First-principles data

With LDA, we obtain for strontium palladium zinc oxide (Sr2PdZnO4) [P4/mmm, no. 123] a mean atomic volume of 16 Å^3/atom. Calculations on ScBi2FeO6 [R3] (-2% biaxial strain in the (0001) plane) with PBE yield a maximum local spin moment of 3.927 Bohr magnetons, a strain energy of 9.304 meV atom⁻¹ and a ⟨σ_∥⟩ (tension positive) of -5.435 GPa. Calculations on a two-dimensional crystal of SrSbSe2H (cell parameters taken from SrSbSe2F) with PBEsol yield an E_vac − E_F of 4.8 eV. With LDA, we obtain for indium gallium aluminum phosphide (In4GaAlP6) [Pm, no. 6] (uniaxial [100] strain of +3%, laterally clamped) a calculated lowest direct band-gap energy E_dir of 0.480 eV. Calculations on ordered Cd0.25Mg0.75O [P3m1, no. 156] (+3.6% shear, axes [0001] and [11-20]) with HSE06@PBE yield a calculated band-gap energy of 2.6 eV. With LAK, we obtain for the Zr-Mn-Al compound ZrMn4Al8 [I4/mmm, no. 139] (under an applied pressure of 6 GPa) a DOS within ~0.4 eV of E_F of 0.459 states/eV per atom. Calculations on the Nb-Co-Ni compound Nb2CoNi [Pmmm, no. 47] with PBE yield a formation energy from the elements of -0.1 eV/atom. Calculations on CsCl-type ruthenium monosilicide [Pm-3m, no. 221] with MACE-MPA-0 (machine-learned potential) yield a mean atomic volume of 13 Å^3/atom.